First-principles data

We ran HSE12 on ZnCaP in #12 and found that its calculated Eg is 1.40 eV.
When AgCuO3 in #3 (2 + 2 superlattice) is calculated with evGW0@r2SCAN, the calculated Eg is 1.14 eV.
We ran r2SCAN on LiEuTeH in #129 and found that its calculated Eg is 0.26 eV.
When Li2RbTlTeSe in #25 (3 + 3 superlattice) is calculated with HSE06, the calculated Eg is 1.94 eV.
When BiGd4SbO4 in #59 (2 + 2 superlattice) is calculated with PBEsol, the calculated Eg is 0.00 eV.
When BiSbTe2Se2 in #12 (2 + 2 superlattice) is calculated with PBEsol, the calculated Eg is 0.30 eV.
We ran HSE06 on SnMg2GeO6 in #38 (2 + 2 superlattice) and found that its calculated Eg is 4.14 eV.
We ran MS2 on VNbC2 in #123 (1 + 1 superlattice) and found that its calculated Eg is 0.00 eV.
When HfZrTi2Te8 in P2/m (1 + 1 superlattice) is calculated with LDA, the calculated Eg is 0.00 eV.
We ran mBEEF on PdNiSi in #129 and found that its calculated Eg is 0.00 eV.
We ran HSE06 on BaCsSb in #129 and found that its calculated Eg is 1.56 eV.
We ran sX-LDA on CdZnSn2Te4 in #156 (2 + 2 superlattice) and found that its calculated Eg is 0.22 eV.
When CoNb2 in #140 is calculated with HSE06, the calculated Eg is 0.00 eV.
We ran HSE06 on Ba2Ag4Zn2SiGe in Pmn21 (2 + 2 superlattice) and found that its calculated Eg is 0.00 eV.
We ran LDA on Al3Pt2 in #164 and found that its calculated Eg is 0.00 eV.
When CuPdTe2Se2 in #10 (3 + 3 superlattice) is calculated with r2SCAN, the calculated Eg is 0.00 eV.